When the reaction Mo(cht)(CO)2* + H2 → MoH(cht)(CO)2* + H* (with that H on an atom that held the fragment, with further changes of bonds) on amorphous HfO2 with 6.7 OH per nm², carrying the product of Mo(cht)(CO)3 → Mo(cht)(CO)2* + CO (1.19 nm² cell) is calculated with HSE06-D3(BJ)//r²SCAN+rVV10 (remark: not checked against measurements; one patch of a glass that a learned potential made; other bonds change too; the precursor's own reaction is doubtful; the reference surface relaxed to a lower form; the surface rearranged as it relaxed), the energy change of reaction from isolated reactants to adsorbed products is 0.39 eV.

We ran optB88-vdW//r²SCAN+rVV10 on the reaction O-H* + MoO2(acac)2 → O-MoO2(acac)* + Hacac (MoO2(acac)2 = bis(acetylacetonato)dioxomolybdenum) at a full inhibitor layer of bis(dimethylamino)dimethylsilane (bound by SiMe2(NMe2)2 + H* → SiC4H12N* + C2H7N; 1.8 per nm²) on amorphous Al2O3 with 7.2 OH per nm² (1.11 nm² cell) (remark: not checked against measurements; one patch of a glass that a learned potential made; the slab has a lower form) and found that its energy change of reaction from isolated reactants to adsorbed products is -1.46 eV and its reaction energy from the separated reactants to the separated products is -0.66 eV.

We ran rev-vdW-DF2//r²SCAN+rVV10 on the reaction MoO2Br2 → MoO2Br* + Br* at a full inhibitor layer of butanethiol (bound by BuSH → C4H9S* + ½ H2; 6.1 per nm²) on bare W(110) (1.48 nm² cell) (remark: not checked against measurements; the inhibitors move aside, over an unknown barrier) and found that its energy change of reaction from isolated reactants to adsorbed products is -0.41 eV.

We ran rev-vdW-DF2//r²SCAN+rVV10 on the reaction Ru(chd)(CO)2* + H2 → Ru(chd)(CO)(H2)* + CO on TiN(111), with a full layer of O in the places of the next N, and H on one O in three, carrying the product of Ru(chd)(CO)3 → Ru(chd)(CO)2* + CO (0.93 nm² cell) (remark: not checked against measurements) and found that its energy change of reaction from isolated reactants to adsorbed products is 1.25 eV, its reaction energy from the separated reactants to the separated products is 1.49 eV and its desorption energy of the gaseous by-product is 0.24 eV.

We ran optB88-vdW//r²SCAN+rVV10 on the reaction RuCp2 → Ru(C5H5)* + C5H5* (opening one of the surface's Si-O bonds; RuCp2 = bis(cyclopentadienyl)ruthenium) on amorphous SiO2 with 4.1 F per nm² (1.45 nm² cell) (remark: not checked against measurements; one patch of a glass that a learned potential made; the slab has a lower form) and found that its energy change of reaction from isolated reactants to adsorbed products is 2.31 eV.

When the reaction Mo(CO)6 → Mo(CO)5* + CO* at a full inhibitor layer of 3-hexyne (bound by hexyne → C6H9* + ½ H2; 3.3 per nm²) on clean Mo(110) surface (1.54 nm² cell) is calculated with optB88-vdW//r²SCAN+rVV10 (remark: not checked against measurements), the energy change of reaction from isolated reactants to adsorbed products is -0.78 eV.

We ran optB88-vdW//r²SCAN+rVV10 on the reaction [C6H6N]* + Ta(NMe2)5 → NMe2* + [C6H6N]Ta(NMe2)4 (Ta(NMe2)5 = pentakis(dimethylamido)tantalum) at a full inhibitor layer of aniline (bound by aniline → C6H6N* + ½ H2; 5.4 per nm²), less one molecule per cell, on clean Cu(111) surface (1.48 nm² cell) (remark: not checked against measurements; a surface atom is drawn up, over an unknown barrier) and found that its reaction energy from the separated reactants to the separated products is 1.64 eV.

When the reaction Hf(NMe2)4 → C8H23HfN4* + H* (by C-H scission; Hf(NMe2)4 = tetrakis(dimethylamido)hafnium) at a full inhibitor layer of acetic acid (bound by AcOH → C2H3O2* + ½ H2; 7.2 per nm²), less one molecule per cell, on clean Pt(111) surface (1.67 nm² cell) is calculated with optB88-vdW//r²SCAN+rVV10 (remark: not checked against measurements; a product has no bond to the surface, and might desorb), the energy change of reaction from isolated reactants to adsorbed products is -0.15 eV.